We ran rev-vdW-DF2 on Ag in place of one Si atom 0.6 Å below the Si-terminated hexagonal MoSi2(10-11) surface and found that its height of Ag above the clean surface's top atoms is -0.06 Å, its displacement of Ag from the lattice site is 0.52 Å, its distance from Ag to the nearest Si is 2.56 Å, its distance from Ag to the nearest Mo is 2.83 Å, its Bader charge of Ag is -0.15 e and its largest displacement of a host atom is 0.15 Å.